N12 predicts that MgZnTl$_2$F$_6$ in Fm$\bar{3}$m (remark: doubtful: it includes the strain energy of another functional's geometry) has an energy of mixing from MgTlF3 and ZnTlF3 in the Pm-3m structure of 0.315 meV/atom.